First-principles data

When WC-type zirconium monotelluride is calculated with DFT-HSE06, the computed band-gap energy is 0.0 eV. We ran SevenNet-l3i5 (machine-learned potential) on YLuBi₂O₈ [P1̄] ((2,2) superlattice) and found that its bulk modulus B is 115 GPa.